Calculated properties

With r2SCAN meta-GGA, we obtain for SnAu3P7 (P21/m, No. 11) an rms vibrational amplitude of Au in the a direction at 298 K of 0.090 angstrom, a √⟨u_b²⟩ of Au at 298 K of 0.120 angstrom, an Au c-axis RMS displacement at 298 K of 0.087 angstrom, an rms vibrational amplitude of Sn in the a direction at 298 K of 0.083 angstrom, a √⟨u_b²⟩ of Sn at 298 K of 0.085 angstrom and a Sn c-axis RMS displacement at 298 K of 0.083 angstrom.
With r2SCAN and r2SCAN+rVV10, we obtain for ZnAl2Te4 (P-42m) a static k value of 10.
Calculations on defect chalcopyrite Ga2ZnTe4 with r2SCAN+rVV10 and r2SCAN yield an average ħω_LO of 24 meV.
Calculations on In2Cu4TiSc (P4/mmm, No. 123) with r2SCAN meta-GGA yield a plasma frequency ωp of 4.1 eV, an rms Fermi velocity of 0.60 ×10⁶ m/s, a logarithmic moment ωln of the Eliashberg function of 14 meV, a ħω̄_2 of 18 meV, a λ⟨ω²⟩ of 63 meV² and a λ-weighted median phonon energy of 14 meV.
With r2SCAN+U, we obtain for aeschynite-type WCrYO6 an upper bound on the polarization switching barrier of 140 meV per atom, a polar double-well depth (upper bound) of 140 meV per atom and an energy difference ΔE (non-polar reference minus polar structure) of 140 meV per atom.
With r2SCAN+SOC, we obtain for hole carriers in tetragonal Rb2TeBr6 a Seebeck coefficient at 300 K and a carrier concentration of 1e+18 cm⁻³ of 682 μV/K, a Seebeck coefficient at 300 K and a carrier concentration of 1e+19 cm⁻³ of 484 μV/K, a Seebeck coefficient at 300 K and a carrier concentration of 1e+20 cm⁻³ of 287 μV/K and a Seebeck coefficient at 300 K and a carrier concentration of 1e+21 cm⁻³ of 96 μV/K.
With HSE06+SOC, we obtain for CdHgSe2 (Pmn21, No. 31) a Seebeck coefficient S of the undoped material at 300 K of -795 μV/K, a Seebeck coefficient S of the undoped material at 600 K of -405 μV/K and a Seebeck coefficient S of the undoped material at 900 K of -271 μV/K.
Calculations on Cu3NaF7 (C2/c, No. 15) with r2SCAN meta-GGA yield a mean on-site force constant Φii of Na of 38 N/m, a mean on-site force constant Φii of Cu of 253 N/m and a mean on-site force constant Φii of F of 120 N/m.
With HSE06 hybrid DFT, we obtain for Al4C2SeS (I-4, No. 82) an optical permittivity ε_opt of 6.18, a real part of the refractive index of 2.49, an optical anisotropy Δn of 0.069, a sub-gap reflectivity R of 0.182 and an electronic dipole polarizability of 19.1 Å³ per formula unit.
Calculations on Ca4TbO(BO3)3 (Cm) (at 300 K) with r2SCAN meta-GGA yield a frequency at 50% cumulative lattice thermal conductivity of 73 cm^-1 and a frequency at 90% cumulative lattice thermal conductivity of 306 cm^-1.
With r2SCAN meta-GGA, we obtain for AlCaSiH (P3m1, No. 156) (at T = 600 K) a frequency at 50% cumulative lattice thermal conductivity of 104 cm^-1 and a frequency at 90% cumulative lattice thermal conductivity of 220 cm^-1.
Calculations on cubic double perovskite BiBa2SbO6 with r2SCAN meta-GGA yield a nearest-neighbour Sb–O distance of 1.99 angstrom, a nearest-neighbour Bi–O distance of 2.30 angstrom and a nearest-neighbour Ba–O distance of 3.04 angstrom.